{"formula": "As2 At3 P1 Sr6", "sg": "C2/m, monoclinic", "xc": "PET-MAD-S 1.6 (machine-learned potential)", "bulk modulus K [GPa]": 26}
{"formula": "Ba4 Br1 H1 N2", "sg": "R-3m, rhombohedral", "case": "(11-20) face, 6.0 Å thick layer", "xc": "TM", "remark": "doubtful: it includes the strain energy of another functional's geometry", "γ_surf [J/m^2]": 0.66}